DFT results

formula & symmetry & system & functional & remark & result \\
\hline
ZrAu$_{3}$ & Pmmn, no. 59 & with the a axis shorter than b & r²SCAN & not checked against measurements & areal ballistic conductance for transport normal to the (111) plane 0.518 ×10¹⁵ S/m²; average Sharvin conductance per unit area over all plane orientations 0.539 ×10¹⁵ S/m² \\
SrCu$_{2}$Ga & R$\bar{3}$m, no. 166 & - & r2SCAN + SOC & not checked against measurements & areal ballistic conductance for transport normal to the (0001) plane 0.234 ×10¹⁵ S/m²; areal ballistic conductance for transport normal to the (10$\bar{1}$0) plane 0.739 ×10¹⁵ S/m²; areal ballistic conductance for transport normal to the (11$\bar{2}$0) plane 0.725 ×10¹⁵ S/m²; areal ballistic conductance for transport normal to the (10$\bar{1}$1) plane 0.722 ×10¹⁵ S/m²; average Sharvin conductance per unit area over all plane orientations 0.609 ×10¹⁵ S/m² \\
Ca2MgPd2 & Immm & - & RPBE & not checked against measurements & areal ballistic conductance for transport normal to the (111) plane 0.528 ×10¹⁵ S/m²; average Sharvin conductance per unit area over all plane orientations 0.502 ×10¹⁵ S/m² \\
Nb$_{7}$B$_{6}$C$_{3}$ & Cmmm, no. 65 & r2SCAN structure, axes a < c < b & r2SCAN + SOC & - & areal ballistic conductance for transport normal to the (111) plane 0.336 ×10¹⁵ S/m² \\
D022 TaPd$_{3}$ & I4/mmm, no. 139 & r2SCAN structure & GGA-PBEsol & - & areal ballistic conductance for transport normal to the (001) plane 0.453 ×10¹⁵ S/m²; areal ballistic conductance for transport normal to the (100) plane 0.500 ×10¹⁵ S/m²; areal ballistic conductance for transport normal to the (110) plane 0.539 ×10¹⁵ S/m²; areal ballistic conductance for transport normal to the (101) plane 0.488 ×10¹⁵ S/m²; areal ballistic conductance for transport normal to the (111) plane 0.528 ×10¹⁵ S/m² \\
CaPdAl & Pbcm & r2SCAN structure, axes c < a < b & HSE06 & - & areal ballistic conductance for transport normal to the (001) plane 0.357 ×10¹⁵ S/m²; areal ballistic conductance for transport normal to the (100) plane 0.212 ×10¹⁵ S/m²; areal ballistic conductance for transport normal to the (010) plane 0.442 ×10¹⁵ S/m²; areal ballistic conductance for transport normal to the (110) plane 0.333 ×10¹⁵ S/m²; areal ballistic conductance for transport normal to the (101) plane 0.297 ×10¹⁵ S/m²; areal ballistic conductance for transport normal to the (011) plane 0.382 ×10¹⁵ S/m² \\
Mg$_{2}$TiIr$_{5}$B$_{2}$ & P4/mbm, no. 127 & r2SCAN structure & r2SCAN + SOC & - & areal ballistic conductance for transport normal to the (001) plane 0.406 ×10¹⁵ S/m²; areal ballistic conductance for transport normal to the (100) plane 0.206 ×10¹⁵ S/m²; areal ballistic conductance for transport normal to the (110) plane 0.197 ×10¹⁵ S/m²; areal ballistic conductance for transport normal to the (101) plane 0.389 ×10¹⁵ S/m²; areal ballistic conductance for transport normal to the (111) plane 0.376 ×10¹⁵ S/m² \\
MoNi3 & Pmmn & with the a axis shorter than b & r2SCAN + SOC & not checked against measurements & areal ballistic conductance for transport normal to the (111) plane 0.680 ×10¹⁵ S/m²; average Sharvin conductance per unit area over all plane orientations 0.713 ×10¹⁵ S/m² \\
MoPt$_{2}$ & Immm, no. 71 & - & GGA-PBEsol & not checked against measurements; the lattice has imaginary phonons at 295 K in one or more functionals & areal ballistic conductance for transport normal to the (111) plane 1.08 ×10¹⁵ S/m²; average Sharvin conductance per unit area over all plane orientations 0.908 ×10¹⁵ S/m² \\
L12 PtCu$_{3}$ & - & - & GGA-PBEsol & not checked against measurements & areal ballistic conductance for transport normal to the (001) plane 0.819 ×10¹⁵ S/m²; areal ballistic conductance for transport normal to the (110) plane 0.888 ×10¹⁵ S/m²; areal ballistic conductance for transport normal to the (111) plane 0.892 ×10¹⁵ S/m²; average Sharvin conductance per unit area over all plane orientations 0.868 ×10¹⁵ S/m² \\
Zr$_{5}$Pb$_{3}$ & P6$_{3}$/mcm, no. 193 & r2SCAN structure & LAK & - & areal ballistic conductance for transport normal to the (0001) plane 0.320 ×10¹⁵ S/m²; areal ballistic conductance for transport normal to the (10$\bar{1}$0) plane 0.208 ×10¹⁵ S/m²; areal ballistic conductance for transport normal to the (11$\bar{2}$0) plane 0.211 ×10¹⁵ S/m²; areal ballistic conductance for transport normal to the (10$\bar{1}$1) plane 0.291 ×10¹⁵ S/m² \\
ScNi$_{2}$In & Fm$\bar{3}$m, no. 225 & - & GGA-PBEsol & not checked against measurements & areal ballistic conductance for transport normal to the (001) plane 0.745 ×10¹⁵ S/m²; areal ballistic conductance for transport normal to the (110) plane 0.830 ×10¹⁵ S/m²; areal ballistic conductance for transport normal to the (111) plane 0.890 ×10¹⁵ S/m²; average Sharvin conductance per unit area over all plane orientations 0.827 ×10¹⁵ S/m² \\
HfRuGe & P-62m & r2SCAN structure & LAK & - & areal ballistic conductance for transport normal to the (0001) plane 0.757 ×10¹⁵ S/m²; areal ballistic conductance for transport normal to the (10$\bar{1}$0) plane 0.180 ×10¹⁵ S/m²; areal ballistic conductance for transport normal to the (11$\bar{2}$0) plane 0.177 ×10¹⁵ S/m²; areal ballistic conductance for transport normal to the (10$\bar{1}$1) plane 0.654 ×10¹⁵ S/m² \\
Li$_{4}$Ba$_{3}$Sb$_{4}$ & Immm, no. 71 & r2SCAN structure, axes a < b < c & r2SCAN + SOC & without dispersion, so weakly bound layers or chains may lie too far apart; its Fermi surface is small, so slight doping could change this greatly; it has a gap, or nearly one, in some functional, so may be no metal & areal ballistic conductance for transport normal to the (001) plane 0.00637 ×10¹⁵ S/m²; areal ballistic conductance for transport normal to the (100) plane 0.0226 ×10¹⁵ S/m²; areal ballistic conductance for transport normal to the (010) plane 0.0350 ×10¹⁵ S/m²; areal ballistic conductance for transport normal to the (110) plane 0.0277 ×10¹⁵ S/m²; areal ballistic conductance for transport normal to the (101) plane 0.0217 ×10¹⁵ S/m²; areal ballistic conductance for transport normal to the (011) plane 0.0322 ×10¹⁵ S/m² \\
ScNiSn & Pnma, no. 62 & r2SCAN structure, axes b < a < c & GGA-PBEsol & - & areal ballistic conductance for transport normal to the (111) plane 0.464 ×10¹⁵ S/m² \\
L12 NbRu$_{3}$ & - & r2SCAN structure & r2SCAN + SOC & - & areal ballistic conductance for transport normal to the (001) plane 1.51 ×10¹⁵ S/m²; areal ballistic conductance for transport normal to the (110) plane 1.51 ×10¹⁵ S/m²; areal ballistic conductance for transport normal to the (111) plane 1.53 ×10¹⁵ S/m² \\
body-centered cubic mercury & - & r2SCAN structure & GGA-PBEsol & the lattice has imaginary phonons at 295 K in one or more functionals & areal ballistic conductance for transport normal to the (001) plane 0.334 ×10¹⁵ S/m²; areal ballistic conductance for transport normal to the (110) plane 0.358 ×10¹⁵ S/m²; areal ballistic conductance for transport normal to the (111) plane 0.362 ×10¹⁵ S/m² \\
Zr$_{2}$Al$_{3}$ & Fdd2, no. 43 & r2SCAN structure, axes c < a < b & LAK & - & areal ballistic conductance for transport normal to the (001) plane 0.480 ×10¹⁵ S/m²; areal ballistic conductance for transport normal to the (100) plane 0.358 ×10¹⁵ S/m²; areal ballistic conductance for transport normal to the (010) plane 0.309 ×10¹⁵ S/m²; areal ballistic conductance for transport normal to the (110) plane 0.337 ×10¹⁵ S/m²; areal ballistic conductance for transport normal to the (101) plane 0.443 ×10¹⁵ S/m²; areal ballistic conductance for transport normal to the (011) plane 0.458 ×10¹⁵ S/m² \\
NbPSe & Immm & r2SCAN structure, axes a < b < c & r²SCAN & - & areal ballistic conductance for transport normal to the (001) plane 0.216 ×10¹⁵ S/m²; areal ballistic conductance for transport normal to the (100) plane 0.324 ×10¹⁵ S/m²; areal ballistic conductance for transport normal to the (010) plane 0.333 ×10¹⁵ S/m²; areal ballistic conductance for transport normal to the (110) plane 0.351 ×10¹⁵ S/m²; areal ballistic conductance for transport normal to the (101) plane 0.318 ×10¹⁵ S/m²; areal ballistic conductance for transport normal to the (011) plane 0.327 ×10¹⁵ S/m² \\
AuCu3-type YSn$_{3}$ & Pm$\bar{3}$m, no. 221 & r2SCAN structure & r2SCAN + SOC & - & areal ballistic conductance for transport normal to the (001) plane 0.799 ×10¹⁵ S/m²; areal ballistic conductance for transport normal to the (110) plane 0.773 ×10¹⁵ S/m²; areal ballistic conductance for transport normal to the (111) plane 0.765 ×10¹⁵ S/m² \\
V$_{3}$GeN & Cmcm, no. 63 & r2SCAN structure, axes a < c < b & r2SCAN + SOC & a lower, magnetic state may exist & areal ballistic conductance for transport normal to the (111) plane 0.635 ×10¹⁵ S/m² \\
Lu$_{2}$Ni$_{3}$Si$_{5}$ & Ibam, no. 72 & r2SCAN structure, axes c < a < b & HSE06 & - & areal ballistic conductance for transport normal to the (111) plane 0.349 ×10¹⁵ S/m² \\
dibarium nitride & R$\bar{3}$m, no. 166 & r2SCAN structure & r2SCAN + SOC & without dispersion, so weakly bound layers or chains may lie too far apart & areal ballistic conductance for transport normal to the (0001) plane 0.0591 ×10¹⁵ S/m²; areal ballistic conductance for transport normal to the (10$\bar{1}$0) plane 0.229 ×10¹⁵ S/m²; areal ballistic conductance for transport normal to the (11$\bar{2}$0) plane 0.241 ×10¹⁵ S/m²; areal ballistic conductance for transport normal to the (10$\bar{1}$1) plane 0.228 ×10¹⁵ S/m² \\
La$_{2}$Ni$_{3}$ & Cmce, no. 64 & r2SCAN structure, axes a < c < b & r2SCAN + SOC & - & areal ballistic conductance for transport normal to the (001) plane 0.452 ×10¹⁵ S/m²; areal ballistic conductance for transport normal to the (100) plane 0.460 ×10¹⁵ S/m²; areal ballistic conductance for transport normal to the (010) plane 0.427 ×10¹⁵ S/m²; areal ballistic conductance for transport normal to the (110) plane 0.464 ×10¹⁵ S/m²; areal ballistic conductance for transport normal to the (101) plane 0.456 ×10¹⁵ S/m²; areal ballistic conductance for transport normal to the (011) plane 0.442 ×10¹⁵ S/m² \\
Mn5Si3-type pentatitanium trisilicide & - & - & RPBE & not checked against measurements & areal ballistic conductance for transport normal to the (0001) plane 0.388 ×10¹⁵ S/m²; areal ballistic conductance for transport normal to the (10$\bar{1}$0) plane 0.280 ×10¹⁵ S/m²; areal ballistic conductance for transport normal to the (11$\bar{2}$0) plane 0.277 ×10¹⁵ S/m²; areal ballistic conductance for transport normal to the (10$\bar{1}$1) plane 0.369 ×10¹⁵ S/m²; average Sharvin conductance per unit area over all plane orientations 0.335 ×10¹⁵ S/m² \\
L10 NiZn & - & - & RPBE & not checked against measurements & areal ballistic conductance for transport normal to the (001) plane 1.00 ×10¹⁵ S/m²; areal ballistic conductance for transport normal to the (100) plane 0.667 ×10¹⁵ S/m²; areal ballistic conductance for transport normal to the (110) plane 0.577 ×10¹⁵ S/m²; areal ballistic conductance for transport normal to the (101) plane 0.745 ×10¹⁵ S/m²; areal ballistic conductance for transport normal to the (111) plane 0.700 ×10¹⁵ S/m²; average Sharvin conductance per unit area over all plane orientations 0.736 ×10¹⁵ S/m² \\
Pt5Al3 & Pbam & r2SCAN structure, axes c < a < b & r2SCAN + SOC & - & areal ballistic conductance for transport normal to the (001) plane 0.331 ×10¹⁵ S/m²; areal ballistic conductance for transport normal to the (100) plane 0.301 ×10¹⁵ S/m²; areal ballistic conductance for transport normal to the (010) plane 0.409 ×10¹⁵ S/m²; areal ballistic conductance for transport normal to the (110) plane 0.336 ×10¹⁵ S/m²; areal ballistic conductance for transport normal to the (101) plane 0.322 ×10¹⁵ S/m²; areal ballistic conductance for transport normal to the (011) plane 0.355 ×10¹⁵ S/m² \\
Na$_{2}$PdH$_{2}$ & I4/mmm, no. 139 & r2SCAN structure & HSE06 & - & areal ballistic conductance for transport normal to the (001) plane 0.0196 ×10¹⁵ S/m²; areal ballistic conductance for transport normal to the (100) plane 0.0850 ×10¹⁵ S/m²; areal ballistic conductance for transport normal to the (110) plane 0.0889 ×10¹⁵ S/m²; areal ballistic conductance for transport normal to the (101) plane 0.0814 ×10¹⁵ S/m²; areal ballistic conductance for transport normal to the (111) plane 0.0869 ×10¹⁵ S/m² \\
NbNiGe & Pnma, no. 62 & r2SCAN structure, axes b < a < c & HSE06 & - & areal ballistic conductance for transport normal to the (111) plane 0.334 ×10¹⁵ S/m² \\
Hg$_{3}$Tl & Pm$\bar{3}$m, no. 221 & r2SCAN structure & r2SCAN + SOC & - & areal ballistic conductance for transport normal to the (001) plane 0.521 ×10¹⁵ S/m²; areal ballistic conductance for transport normal to the (110) plane 0.523 ×10¹⁵ S/m²; areal ballistic conductance for transport normal to the (111) plane 0.533 ×10¹⁵ S/m² \\
ullmannite nickel antimony sulfide & - & r2SCAN structure & HSE06 & - & areal ballistic conductance for transport normal to the (001) plane 0.236 ×10¹⁵ S/m²; areal ballistic conductance for transport normal to the (110) plane 0.227 ×10¹⁵ S/m²; areal ballistic conductance for transport normal to the (111) plane 0.227 ×10¹⁵ S/m² \\
Pd$_{3}$In & Pm$\bar{3}$m, no. 221 & - & r2SCAN + SOC & not checked against measurements & areal ballistic conductance for transport normal to the (001) plane 0.723 ×10¹⁵ S/m²; areal ballistic conductance for transport normal to the (110) plane 0.742 ×10¹⁵ S/m²; areal ballistic conductance for transport normal to the (111) plane 0.744 ×10¹⁵ S/m²; average Sharvin conductance per unit area over all plane orientations 0.734 ×10¹⁵ S/m² \\